Simulation summary

[vdW-DF-cx] VNiCu [No. 44], ε_[001] = -3%, uniaxial: mean Fermi velocity ⟨vF⟩ = 3.767 10⁵ m/s
[DFT-PBEsol] BiPb2NbO6 [No. 123]: V/N = 14.9 A^3/atom